Computed values

Crystal	Symmetry	Theory	Result
HfZrTa$_2$Sn$_2$	I4mm, #107	r²SCAN	plasma energy 3.75 eV; root mean square (RMS) electron velocity on the Fermi surface 5.12 ×10⁵ m/s; λ × ρ$_0$ 18.6 ×10⁻¹⁶ Ω m²; lowest Drude plasma frequency 3.53 eV; largest principal value of ω$_p$ 3.85 eV; ρλ product along the best axis 18.3 ×10⁻¹⁶ Ω m²
La$_2$Pd$_4$GeAs$_3$	P$\bar{4}$m2, #115	r²SCAN	plasma energy 3.65 eV; root mean square (RMS) electron velocity on the Fermi surface 5.10 ×10⁵ m/s; λ × ρ$_0$ 20.6 ×10⁻¹⁶ Ω m²; lowest Drude plasma frequency 2.62 eV; largest principal value of ω$_p$ 4.07 eV; ρλ product along the best axis 16.4 ×10⁻¹⁶ Ω m²
BaMnZnP	P4/nmm, #129	r2SCAN+rVV10	plasma energy 2.42 eV; root mean square (RMS) electron velocity on the Fermi surface 3.46 ×10⁵ m/s; λ × ρ$_0$ 33.1 ×10⁻¹⁶ Ω m²; lowest Drude plasma frequency 1.26 eV; largest principal value of ω$_p$ 2.82 eV; ρλ product along the best axis 26.1 ×10⁻¹⁶ Ω m²
MgIn2Sn2	P4/mbm	r²SCAN	plasma energy 6.08 eV; root mean square (RMS) electron velocity on the Fermi surface 9.59 ×10⁵ m/s; λ × ρ$_0$ 13.7 ×10⁻¹⁶ Ω m²; lowest Drude plasma frequency 5.73 eV; largest principal value of ω$_p$ 6.71 eV; ρλ product along the best axis 11.7 ×10⁻¹⁶ Ω m²
MgCu2-type SrAl$_2$	Fd$\bar{3}$m, #227	r²SCAN	plasma energy 5.39 eV; root mean square (RMS) electron velocity on the Fermi surface 7.76 ×10⁵ m/s; λ × ρ$_0$ 13.4 ×10⁻¹⁶ Ω m²
Ba$_2$InBi$_3$	Pnma, #62	r2SCAN+rVV10	plasma energy 1.31 eV; root mean square (RMS) electron velocity on the Fermi surface 3.05 ×10⁵ m/s; λ × ρ$_0$ 98.9 ×10⁻¹⁶ Ω m²; lowest Drude plasma frequency 0.98 eV; largest principal value of ω$_p$ 1.65 eV; ρλ product along the best axis 69.1 ×10⁻¹⁶ Ω m²
MgPt$_3$Zn$_2$	P4/mmm, #123	r²SCAN	plasma energy 6.94 eV; root mean square (RMS) electron velocity on the Fermi surface 11.6 ×10⁵ m/s; λ × ρ$_0$ 12.4 ×10⁻¹⁶ Ω m²; lowest Drude plasma frequency 6.76 eV; largest principal value of ω$_p$ 7.28 eV; ρλ product along the best axis 11.2 ×10⁻¹⁶ Ω m²
La$_8$Y$_2$Mg	C2/m, #12	r²SCAN	plasma energy 2.30 eV; root mean square (RMS) electron velocity on the Fermi surface 2.34 ×10⁵ m/s; λ × ρ$_0$ 23.4 ×10⁻¹⁶ Ω m²; lowest Drude plasma frequency 2.10 eV; largest principal value of ω$_p$ 2.54 eV; ρλ product along the best axis 19.5 ×10⁻¹⁶ Ω m²
La2BiSb4	P-4m2	r2SCAN+rVV10	plasma energy 3.19 eV; root mean square (RMS) electron velocity on the Fermi surface 5.72 ×10⁵ m/s; λ × ρ$_0$ 31.0 ×10⁻¹⁶ Ω m²; lowest Drude plasma frequency 1.33 eV; largest principal value of ω$_p$ 3.79 eV; ρλ product along the best axis 22.5 ×10⁻¹⁶ Ω m²
Sr$_2$Ag$_6$Al$_3$	R$\bar{3}$c, #167	r²SCAN	plasma energy 2.95 eV; root mean square (RMS) electron velocity on the Fermi surface 4.61 ×10⁵ m/s; λ × ρ$_0$ 28.4 ×10⁻¹⁶ Ω m²; lowest Drude plasma frequency 2.80 eV; largest principal value of ω$_p$ 3.02 eV; ρλ product along the best axis 27.8 ×10⁻¹⁶ Ω m²
Ti2Cu	Cmcm	r²SCAN	plasma energy 2.64 eV; root mean square (RMS) electron velocity on the Fermi surface 2.01 ×10⁵ m/s; λ × ρ$_0$ 16.2 ×10⁻¹⁶ Ω m²; lowest Drude plasma frequency 1.89 eV; largest principal value of ω$_p$ 3.04 eV; ρλ product along the best axis 12.6 ×10⁻¹⁶ Ω m²
CsUSe$_2$	R$\bar{3}$m, #166	r2SCAN+rVV10	plasma energy 0.74 eV; root mean square (RMS) electron velocity on the Fermi surface 2.77 ×10⁵ m/s; λ × ρ$_0$ 284 ×10⁻¹⁶ Ω m²; lowest Drude plasma frequency 0.32 eV; largest principal value of ω$_p$ 0.88 eV; ρλ product along the best axis 202 ×10⁻¹⁶ Ω m²
Ni$_2$FeTe$_2$	P2$_1$/m, #11	r²SCAN	plasma energy 2.75 eV; root mean square (RMS) electron velocity on the Fermi surface 3.48 ×10⁵ m/s; λ × ρ$_0$ 24.6 ×10⁻¹⁶ Ω m²; lowest Drude plasma frequency 2.22 eV; largest principal value of ω$_p$ 3.43 eV; ρλ product along the best axis 15.7 ×10⁻¹⁶ Ω m²
Sn (tin)	I4/m, #87	r²SCAN	plasma energy 7.67 eV; root mean square (RMS) electron velocity on the Fermi surface 11.3 ×10⁵ m/s; λ × ρ$_0$ 10.3 ×10⁻¹⁶ Ω m²; lowest Drude plasma frequency 7.41 eV; largest principal value of ω$_p$ 7.80 eV; ρλ product along the best axis 10.2 ×10⁻¹⁶ Ω m²
MgGa$_6$Al$_3$	P2$_1$/m, #11	r²SCAN	plasma energy 7.81 eV; root mean square (RMS) electron velocity on the Fermi surface 10.5 ×10⁵ m/s; λ × ρ$_0$ 9.07 ×10⁻¹⁶ Ω m²; lowest Drude plasma frequency 7.36 eV; largest principal value of ω$_p$ 8.21 eV; ρλ product along the best axis 8.18 ×10⁻¹⁶ Ω m²
La$_3$Zn$_3$Si	Imm2, #44	r²SCAN	plasma energy 2.13 eV; root mean square (RMS) electron velocity on the Fermi surface 2.52 ×10⁵ m/s; λ × ρ$_0$ 30.0 ×10⁻¹⁶ Ω m²; lowest Drude plasma frequency 0.87 eV; largest principal value of ω$_p$ 2.71 eV; ρλ product along the best axis 18.7 ×10⁻¹⁶ Ω m²
Mg$_5$CrRh$_6$	Immm, #71	r²SCAN	plasma energy 4.14 eV; root mean square (RMS) electron velocity on the Fermi surface 4.49 ×10⁵ m/s; λ × ρ$_0$ 14.0 ×10⁻¹⁶ Ω m²; lowest Drude plasma frequency 3.43 eV; largest principal value of ω$_p$ 4.95 eV; ρλ product along the best axis 10.9 ×10⁻¹⁶ Ω m²
CrCo$_2$GaC	P4/mmm, #123	r²SCAN	plasma energy 3.51 eV; root mean square (RMS) electron velocity on the Fermi surface 2.89 ×10⁵ m/s; λ × ρ$_0$ 13.1 ×10⁻¹⁶ Ω m²; lowest Drude plasma frequency 3.08 eV; largest principal value of ω$_p$ 4.25 eV; ρλ product along the best axis 9.42 ×10⁻¹⁶ Ω m²
La$_2$ScSn$_2$	P4/mbm, #127	r²SCAN	plasma energy 2.06 eV; root mean square (RMS) electron velocity on the Fermi surface 3.00 ×10⁵ m/s; λ × ρ$_0$ 37.4 ×10⁻¹⁶ Ω m²; lowest Drude plasma frequency 1.50 eV; largest principal value of ω$_p$ 2.28 eV; ρλ product along the best axis 31.7 ×10⁻¹⁶ Ω m²
NiCu$_5$Zn$_2$	P4/mmm, #123	r²SCAN	plasma energy 7.42 eV; root mean square (RMS) electron velocity on the Fermi surface 8.37 ×10⁵ m/s; λ × ρ$_0$ 7.71 ×10⁻¹⁶ Ω m²; lowest Drude plasma frequency 7.11 eV; largest principal value of ω$_p$ 7.57 eV; ρλ product along the best axis 7.58 ×10⁻¹⁶ Ω m²
Mg$_2$PdIn$_2$	I4$_1$/amd, #141	r²SCAN	plasma energy 6.88 eV; root mean square (RMS) electron velocity on the Fermi surface 10.2 ×10⁵ m/s; λ × ρ$_0$ 11.0 ×10⁻¹⁶ Ω m²; lowest Drude plasma frequency 6.65 eV; largest principal value of ω$_p$ 6.99 eV; ρλ product along the best axis 10.9 ×10⁻¹⁶ Ω m²
PtCuZn	P3m1	r²SCAN	plasma energy 6.74 eV; root mean square (RMS) electron velocity on the Fermi surface 9.88 ×10⁵ m/s; λ × ρ$_0$ 10.9 ×10⁻¹⁶ Ω m²; lowest Drude plasma frequency 5.61 eV; largest principal value of ω$_p$ 7.24 eV; ρλ product along the best axis 9.66 ×10⁻¹⁶ Ω m²
Ti8V2Ir	C2/m	r²SCAN	plasma energy 2.31 eV; root mean square (RMS) electron velocity on the Fermi surface 2.10 ×10⁵ m/s; λ × ρ$_0$ 21.3 ×10⁻¹⁶ Ω m²; lowest Drude plasma frequency 2.07 eV; largest principal value of ω$_p$ 2.55 eV; ρλ product along the best axis 17.6 ×10⁻¹⁶ Ω m²
NpBe$_{13}$	Fm$\bar{3}$c, #226	r²SCAN	plasma energy 3.07 eV; root mean square (RMS) electron velocity on the Fermi surface 4.50 ×10⁵ m/s; λ × ρ$_0$ 25.4 ×10⁻¹⁶ Ω m²